Computed values

| crystal | symmetry | theory | result |
|---|---|---|---|
| orthorhombic AcSi | Cmcm, No. 63 | r²SCAN | cohesive energy 4.73 eV/atom |
| hexagonal HgSn5 | P6/mmm, No. 191 | r²SCAN | cohesive energy 2.67 eV/atom; states at Fermi level 0.435 per eV per atom |
| cubic NaMgCoH6 | F-43m, No. 216 | r²SCAN | cohesive energy 2.47 eV/atom |
| trigonal Sr4Al4Si4H3 | P3m1, No. 156 | r²SCAN | cohesive energy 3.66 eV/atom; states at Fermi level 0.079 per eV per atom |